Simulation summary

DFT-LDA predicts that ordered Sc2Se1.5S0.5Te (Cm) (remark: doubtful: it includes the strain energy of another functional's geometry) has an energy of mixing from Sc2Se2Te and Sc2S2Te in the R3m structure of 4.198 meV/atom.